r²SCAN+rVV10 run on C2H3ClCuN [Pnma], (001) slab, top layer CuH, then N finished: outer atoms move out from slab middle (H) = 0.12 Å, outer atoms move out from slab middle (Cu) = -0.39 Å
r2SCAN run on YCoGe2 [Cmcm], (001) surface, ending in YCoGe2 over YCoGe2 finished: outer atoms move out from slab middle (Y) = -0.21 Å, outer atoms move out from slab middle (Co) = 0.00 Å
r2SCAN run on Zr5Sn3S [P63/mcm], (10-10) slab, top layer Sn, then Zr finished: outer atoms move out from slab middle (Sn) = 0.08 Å
r2SCAN run on Sr6TaO8 [Fm-3m], (110) slab, top layer a half-occupied layer of Sr, then 2 O finished: outer atoms move out from slab middle (Sr) = -0.23 Å
r2SCAN run on Zr4NbTe4 [I4/m], (100) surface, ending in Te over Zr finished: outer atoms move out from slab middle (Te) = 0.04 Å
r²SCAN+rVV10 run on BaAgP [P63/mmc], (0001) slab, top layer a half-occupied layer of Ba, then AgP (remark: The ionisation energy lies outside the usual range, so it may be wrong) finished: outer atoms move out from slab middle (Ba) = -0.36 Å
r²SCAN+rVV10 run on Ni5AsTe2 [I4/mmm], (001) slab, top layer Te, then 2 Ni finished: outer atoms move out from slab middle (Te) = -0.01 Å
r²SCAN+U run on Ba6Ni5O15 [R32], (01-12) slab, top layer O (out of BaO), then O, Ni, O, 2 Ba (out of Ba2O) and 2 O finished: outer atoms move out from slab middle (O) = -0.16 Å
r2SCAN run on Nd3CuSnS7 [P63], (11-20) slab, top layer Nd, then a half-occupied layer of Nd and 2 S finished: outer atoms move out from slab middle (Nd) = -0.53 Å
r²SCAN+rVV10 run on Sn3GeTe4 [P4/mmm], (001) slab, top layer a half-occupied layer of SnTe, then SnTe and GeTe finished: outer atoms move out from slab middle (Sn) = -0.22 Å, outer atoms move out from slab middle (Te) = -0.02 Å
r2SCAN run on YHfRu2 [P4/mmm], (110) slab, top layer YHfRu2, then YHfRu2 finished: outer atoms move out from slab middle (Y) = 0.27 Å, outer atoms move out from slab middle (Hf) = -0.19 Å, outer atoms move out from slab middle (Ru) = -0.12 Å
r2SCAN run on ErNiB4 [Pbam], (010) slab, top layer 2 B, then Er finished: outer atoms move out from slab middle (B) = -0.06 Å